Simulation summary

Compound	System	Method	Remark	Adlayer thickness from the outermost atom of the uncoated surface to that of the adsorbates, disregarding hydrogen [Å]
pristine Ta(110)	ordered monolayer of the thiol C6HF5S (R-SH → RS* + ½ H2, R = pentafluorophenyl), grafting density 4.35 molecules/nm², 2 per simulation cell	rev-vdW-DF2	this kind of calculation missed its lab check	7.6
pristine (110) surface of rutile TiO2	ordered monolayer of the amine C4H11N (R-NH2 → RNH2*, R = butyl), grafting density 3.49 molecules/nm², 2 per simulation cell	rev-vdW-DF2	this kind of calculation missed its lab check; sensitive to the slab's thickness	3.6